According to DFT (r2SCAN), Cd1 Mg2 O3 in Cc has a NLO coefficient d_powder of 2.94 pm/V, a maximum SHG coefficient d for parallel pump and harmonic polarizations of 5.90 pm/V and a Miller's ratio of 0.188 pm/V.

According to DFT (r2SCAN), Ba1 F12 V2 in C2 has a NLO coefficient d_powder of 0.53 pm/V, a maximum SHG coefficient d for parallel pump and harmonic polarizations of 0.75 pm/V and a Miller's ratio of 0.158 pm/V.